First-principles data

w-Al0.75Sc0.25N:Y with Y at 16.7% of cation sites, (0001) thin film under -3% biaxial strain, one quasirandom Al28Sc12Y8N48 supercell | LDA (remark: not checked against measurements) | static dielectric tensor component ε11 = ε22 at constant strain (3 ∥ c): 10.62 | static dielectric constant parallel to c at constant strain, ε∥^S: 13.26
non-crystalline In–Ga–Zn oxide with [In]:[Ga]:[Zn] = 4:1:1, O atom (bonded to 3 In and 1 Zn; 2.65 Å from the defect) at interstitial H (charge -1; as H on metal; nearest metals In at 1.8 Å, Zn at 2.1 Å, In at 2.6 Å, Zn at 2.8 Å and In at 3.0 Å) | r²SCAN (remark: not checked against measurements; a learned potential made the glass; usually not the lowest form at this charge; without the cell's charged background, about 0.2 eV higher per unit of positive charge; with the core hole its sign may differ) | ΔEB(O 1s, initial state) with respect to the pristine-film O average: 0.55 eV | initial-state ΔBE(O 1s) vs. the same atom without the defect: -0.36 eV